1. GaSb in F-43m, No. 216, primary knock-on gallium atom, individual trajectory, 144-atom cell, T = 0 K, struck atom bound to 4 Sb atoms and given 14.3 eV of kinetic energy, directed about 3° from [111] and 3° from the direction of a bonding partner, Sb atom 2.6 Å forward along the recoil axis at a lateral offset of 0.1 Å: r²SCAN molecular dynamics (remark: the pseudopotentials are a few % off in the closest collision) time to peak potential energy 238.4 fs, PKA displacement at the potential energy maximum 2.53 Å, d_min(Ga–Ga) reached in the cell 2.50 Å, minimum Ga–Sb distance reached in the cell 1.75 Å, d_min(Sb–Sb) reached in the cell 2.71 Å
2. Sb2Te3, primary knock-on antimony atom, tetradymite structure, 6-fold coordinated by Te, 140-atom supercell at 0 K, r2SCAN+rVV10 lattice constants, recoil ~3° from [11-20] and 43° from a bond direction, impact parameter 0.2 Å with the Sb atom 4.3 Å ahead, single trajectory at 7.57 eV recoil energy: r²SCAN molecular dynamics time to peak potential energy 265.3 fs, PKA displacement at the potential energy maximum 2.42 Å, d_min(Sb–Sb) reached in the cell 2.75 Å, minimum Sb–Te distance reached in the cell 2.41 Å, d_min(Te–Te) reached in the cell 2.60 Å
3. GaN in P63mc, No. 186, primary knock-on nitrogen atom, wurtzite, PKA bonded to 4 Ga, 192-atom supercell at 0 K, launched toward a bonded neighbor about 3° off that bond axis, 3° from the direction to a bonded neighbor, 71° from the c axis, impact parameter 0.1 Å with the Ga atom 1.9 Å ahead, single trajectory at a PKA energy of 29.7 eV: r²SCAN molecular dynamics time to peak potential energy 5.8 fs, PKA displacement at the potential energy maximum 0.88 Å, d_min(Ga–Ga) reached in the cell 2.14 Å, minimum Ga–N distance reached in the cell 1.12 Å, d_min(N–N) reached in the cell 1.35 Å
4. BN in F-43m, No. 216, primary knock-on boron atom, E_PKA = 35.7 eV, one run, T = 0 K, 184 atoms, CN = 4 (N), initial velocity ≈3° off [100] and 53° off the PKA→bonded neighbor vector, impact parameter b = 0.2 Å to B 3.6 Å ahead: r²SCAN molecular dynamics time to peak potential energy 40.3 fs, PKA displacement at the potential energy maximum 3.14 Å, d_min(B–B) reached in the cell 1.19 Å, minimum B–N distance reached in the cell 1.21 Å, d_min(N–N) reached in the cell 2.24 Å
5. N2OSi2, primary knock-on oxygen atom, sinoite structure with c < b < a, coordination 2 Si, 200-atom supercell at 0 K, recoil ≈3° away from [010], 74° from the nearest bond vector, path missing the Si atom 0.4 Å ahead by 1.6 Å, one trajectory with a 18.8 eV recoil: r²SCAN molecular dynamics time to peak potential energy 38.1 fs, PKA displacement at the potential energy maximum 3.58 Å, d_min(N–N) reached in the cell 2.55 Å, minimum N–O distance reached in the cell 2.05 Å, minimum N–Si distance reached in the cell 1.61 Å, d_min(O–O) reached in the cell 1.29 Å